ilmenite-type LiAsO₃
functional: HSE06
formation energy: -1.62 eV/atom

hexagonal HgTa₃S₆ in P6₃22, spin-paired calculation
functional: r²SCAN
formation energy: -1.04 eV/atom

tetragonal TaVOs₄Ga₂ in P4/mmm
functional: GGA-PBE
formation energy: -0.24 eV/atom

monoclinic Nd₂CoPtO₆ in P2₁/c
functional: r2SCAN+U
formation energy: -2.44 eV/atom

orthorhombic Cs₆TlTe₂ in Immm
functional: GGA-PBE
formation energy: -0.66 eV/atom

cubic ZrCo₄Au in F4̄3m
functional: r²SCAN
formation energy: -0.19 eV/atom

hexagonal CeRu₃Ge₂ in P6/mmm
functional: GGA-PBE
formation energy: -0.42 eV/atom

K2CS3·2H2O in P1
functional: r²SCAN
formation energy: -0.86 eV/atom

monoclinic CuHgMn₂O₆ in C2/m
functional: r²SCAN
formation energy: -1.40 eV/atom

monoclinic Sr₃Mn₂P₄ in C2/m
functional: r²SCAN
formation energy: -0.99 eV/atom

cubic GdPd₄In₃ in Im3̄m
functional: r²SCAN
formation energy: -0.63 eV/atom

NaMnH3 in R-3m
functional: r2SCAN+rVV10
formation energy: -0.18 eV/atom

SrPd2O4 in I41/a
functional: r²SCAN
formation energy: -1.31 eV/atom

trigonal K₂RhN₂ in P3̄m1
functional: r²SCAN
formation energy: -0.16 eV/atom

tetragonal GdRu₅Si₃B in P4/nmm
functional: r²SCAN
formation energy: -0.56 eV/atom

orthorhombic CsRbKTe₃ in Amm2
functional: r2SCAN+rVV10
formation energy: -1.01 eV/atom

orthorhombic UNiOs in Imma
functional: r²SCAN
formation energy: -0.26 eV/atom

orthorhombic YTiS₃ in Cmcm
functional: r²SCAN
formation energy: -1.98 eV/atom

tetragonal Ni₃Ge in I4/mmm
functional: GGA-PBE
formation energy: -0.24 eV/atom
observed: Ni3Ge (Pm-3m): formation enthalpy = -117 kJ/mol, or -0.303 eV/atom

RbCo2TeO6 in P312
functional: r2SCAN+rVV10
formation energy: -1.40 eV/atom

fluorite-type UN₂, spin-paired calculation
functional: r2SCAN+U
formation energy: -1.26 eV/atom

monoclinic CsSbTe₃ in P2₁/c
functional: r2SCAN+rVV10
formation energy: -0.51 eV/atom

monoclinic Cr₂SeCl₈ in C2/m
functional: r2SCAN+rVV10
formation energy: -1.21 eV/atom

cubic MnOs in Pm3̄m, spin-paired calculation
functional: r²SCAN
formation energy: 0.60 eV/atom